First-principles data

With TM, we obtain for PdYAs2 [P4/nmm, no. 129] a DOS near EF (about ±0.2 eV) of 0.740 states/eV per atom.
With r2SCAN, we obtain for the (110) surface of RhZnSb [F-43m] (8.6 Å film) a DOS near EF (about ±0.2 eV) of 0.567 states/eV per atom.
With PBEsol, we obtain for the (010) surface of Ti3AuAl2 [Cmmm] (11.7 Å film) a DOS near EF (about ±0.2 eV) of 1.259 states/eV per atom.
Calculations on the (100) surface of Ti2Ga3 [P4/m] (21.7 Å film) with PBEsol yield a DOS near EF (about ±0.2 eV) of 0.578 states/eV per atom.
Calculations on Cu3Ni3Ti2 [R32, no. 155] with r2SCAN yield a DOS near EF (about ±0.2 eV) of 0.473 states/eV per atom.
With MS-B86bl, we obtain for Pt3Ru [P4/mmm, no. 123] (remark: doubtful) a DOS near EF (about ±0.2 eV) of 1.088 states/eV per atom.
Calculations on AgAu3Sc2 [P4mm, no. 99] with r2SCAN+SOC yield a DOS near EF (about ±0.2 eV) of 0.339 states/eV per atom.
Calculations on the (11-20) facet of hcp gold (8.6 Å thick layer) with PBEsol+D3(BJ) (remark: doubtful) yield a DOS near EF (about ±0.2 eV) of 0.229 states/eV per atom.
Calculations on the (0001) facet of Al2Ga2Rh3 [R-3m, no. 166] (13.5 Å thick layer) with PBEsol yield a DOS near EF (about ±0.2 eV) of 0.500 states/eV per atom.
Calculations on TiTaMoIr [F-43m] with r2SCAN yield a DOS near EF (about ±0.2 eV) of 0.249 states/eV per atom and an average Fermi velocity of 4.768 10⁵ m/s.
With PBEsol, we obtain for the (10-11) surface of LaC8 [P6/mmm] (6.3 Å film) a DOS near EF (about ±0.2 eV) of 0.169 states/eV per atom.
Calculations on the (010) surface of Co3Si [Cmcm] (11.0 Å film) with HSE06 (remark: doubtful: the cells may be in different spin or electronic states, so their differences needn't come from the stated change) yield a DOS near EF (about ±0.2 eV) of 0.154 states/eV per atom, a spin polarization ratio near the Fermi energy of 43.37 % and a max. atomic spin moment ms of 1.883 μB.
Calculations on the (111) facet of Sn2Rh [Fm-3m, no. 225] (10.9 Å thick layer) with HSE06 yield a DOS near EF (about ±0.2 eV) of 0.463 states/eV per atom.
Calculations on the (100) facet of SnZr2 [P4/nmm, no. 129] (10.2 Å thick layer) with WC yield a DOS near EF (about ±0.2 eV) of 1.272 states/eV per atom.
Calculations on the (100) surface of HfZrGa2 [I-4m2] (9.6 Å film) with HSE06 yield a DOS near EF (about ±0.2 eV) of 0.563 states/eV per atom.
With rev-vdW-DF2, we obtain for the (101) surface of Sc3Rh2Al [P4/mmm] (12.3 Å film) (remark: doubtful) a DOS near EF (about ±0.2 eV) of 0.653 states/eV per atom.
Calculations on AgCrTe2 [R-3m] with r2SCAN+rVV10 yield a DOS near EF (about ±0.2 eV) of 0.091 states/eV per atom, a spin polarization ratio near the Fermi energy of 85.74 % and a max. atomic spin moment ms of 3.225 μB.
With PBEsol, we obtain for the (11-20) facet of Ga2In2PSb3 [R-3m, no. 166] (9.9 Å thick layer) (remark: doubtful) a DOS near EF (about ±0.2 eV) of 0.420 states/eV per atom.
Calculations on the (001) facet of Ag6Pd2Mg [C2/m, no. 12] (18.0 Å thick layer) with PBEsol (remark: doubtful) yield a DOS near EF (about ±0.2 eV) of 0.258 states/eV per atom.
Calculations on the (100) facet of Cr2Y2CSi2 [C2/m, no. 12] (8.5 Å thick layer) with PBEsol yield a DOS near EF (about ±0.2 eV) of 0.762 states/eV per atom, a spin polarization ratio near the Fermi energy of 22.07 % and a max. atomic spin moment ms of 2.237 μB.
With HSE06, we obtain for the (10-10) facet of NbTaN2 [P-62m, no. 189] (5.9 Å thick layer) (remark: doubtful) a DOS near EF (about ±0.2 eV) of 0.436 states/eV per atom.
With r2SCAN, we obtain for a film with its surfaces parallel to the (100) planes of AlGaZn2Ca (thickness ≈ 10 Å, indexed as {100} in the underlying tetragonal cell, Sn substituted for the outermost Al) a DOS near EF (about ±0.2 eV) of 0.363 states/eV per atom.
With PBEsol, we obtain for a film with its surfaces parallel to the (110) planes of InZnY2 (~10 Å thick) a DOS near EF (about ±0.2 eV) of 0.997 states/eV per atom.
With vdW-DF, we obtain for the (101) facet of CoCaSb2 [P4/nmm, no. 129] (7.8 Å thick layer) a DOS near EF (about ±0.2 eV) of 0.977 states/eV per atom, a spin polarization ratio near the Fermi energy of -11.67 % and a max. atomic spin moment ms of 1.151 μB.